We ran a photodiode's simulation (drift-diffusion, with HSE06's gap and AMSET on r²SCAN's bands) on MoAs2Te2 (P3m1) (wavelength: 630, thickness: 500, diameter: 5, bias: 0, gap: HSE06, bands: semilocal) and found that its photodiode quantum efficiency (QE) at 630 nm is 100 % and its J_sat is 848.6 A/cm².